DFT results

We ran DFT (r2SCAN) on the (10-10) surface of Hf2RuAl3 (P63/mmc) (13.6 Å film) and found that its surface energy is 1.84 J/m².
We ran DFT (PBEsol) on indium monotelluride (I4/mcm, #140) and found that its lattice constant a is 8.306 Å and its lattice constant c is 7.078 Å. In the lab, it shows a = 8.42, c = 7.12 Å (TlSe type (B37)).
We ran DFT (r2SCAN) on a neutral oxygen vacancy defect (next to 1 Co, 2 Cr and 1 Fe) in CoCrFeO4 (Imma, #74) (28 atoms per supercell, pure elements as reference) (remark: not the ground state) and found that its formation energy is 5.07 eV.
We ran hybrid DFT (HSE06) on Ga substituting for Nb (12-fold site) in Nb3B2 (P4/mbm) (1 in 18) and found that its density of states within about 0.4 eV of the Fermi level is 0.264 states/eV per atom.
When a neutral sulfur-on-selenium antisite (site 1 of 7) in ZrSn3SSe7 (P1, #1) (24 atoms per supercell, pure elements as reference) is calculated with DFT-LDA (remark: doubtful: it includes the strain energy of another functional's geometry), the formation energy is -0.43 eV.
When a substitutional platinum impurity at the beryllium site in beryllia (P42/mnm, #136) (6.25% Pt doping) is calculated with EV93, the net spin moment of the cell is 1.999 μB and the largest spin moment on one atom is 1.265 μB.
When a (11-20)-oriented O3-sodium titanium disulfide surface (R-3m, #166) (slab thickness = 3.5 Å) is calculated with hybrid DFT (HSE06), the computed band gap is 0.00 eV.
We ran DFT (PBEsol) on the (110) surface of gadolinium chromate(V) (I41/amd, #141) (slab thickness = 10.1 Å) and found that its surface energy is 0.70 J/m².
We ran HISS on a (11-20)-oriented calcium hafnate surface (R-3, #148) (slab thickness = 8.3 Å) and found that its ionization energy is 7.70 eV.
We ran DFT (PBEsol) on RbSrCl2Br (P4/mbm, #127) and found that its lowest optical phonon at the zone centre (negative if imaginary) is 22.89 cm⁻¹, its mean electronic relative permittivity is 2.719, its long-wavelength refractive index (mean over directions) is 1.649 and its birefringence (extraordinary less ordinary index) is 0.030.
When a (110)-oriented Ir5Rh surface (Amm2, #38) (slab thickness = 6.9 Å) is calculated with GAM, the work function is 4.96 eV.
We ran DFT (PBEsol) on a (101)-oriented TaRh surface (P4/mmm, #123) (slab thickness = 18.2 Å) and found that its work function is 4.51 eV.
We ran DFT (r2SCAN) on MgZn3C4N8 (R-3m, #166) and found that its volume is 10.7 Å³ per atom.
When CoAsP (P21/c, #14) is calculated with WC (remark: doubtful), the electron effective mass is 1.13 electron masses.
We ran DFT (PBEsol) on a (11-20)-oriented GaAl3P3As surface (P3m1, #156) (slab thickness = 9.7 Å) and found that its ionization energy is 5.61 eV.
We ran r2SCAN+rVV10 on a substitutional arsenic impurity at the selenium site (site 2 of 5) in TaSn4Se10 (P-3m1, #164) (on 1 of 30 sublattice sites) and found that its substitution energy is 1.69 eV.
We ran vdW-DF-cx on a (010)-oriented indium bismuthide surface (Pmmn, #59) (slab thickness = 14.1 Å) (remark: doubtful) and found that its density of states within about 0.2 eV of the Fermi level is 0.555 states/eV per atom.
When NaAg3ZrSe3S (R3m, #160) is calculated with DFT (r2SCAN), the bulk modulus is 32 GPa.
We ran PET-OMAD-S (machine-learned potential) on Hf3ZnP (Cmcm, #63) and found that its elastic Debye temperature is 271.7 K.
We ran hybrid DFT (HSE06) on a (010)-oriented InGaAs2 surface (Pmc21, #26) (slab thickness = 7.2 Å) and found that its surface energy is 0.51 J/m².
When PdPtNi3GeSi3 (Pm, #6) is calculated with WC, the density of states within about 0.4 eV of the Fermi level is 0.360 states/eV per atom.
We ran DFT (PBEsol) on a neutral In vacancy (8-fold site) in La9Ru4In5 (I4/mmm) (36-atom cell) and found that its density of states within about 0.4 eV of the Fermi level is 0.874 states/eV per atom.
When a (11-20)-oriented Ge2STe surface (R3m, #160) (slab thickness = 4.0 Å) is calculated with DFT (PBEsol), the ionization energy is 4.90 eV.
When VHf2NbC4 (C2/m, #12) is calculated with DFT (PBEsol), the computed band gap is 0.00 eV.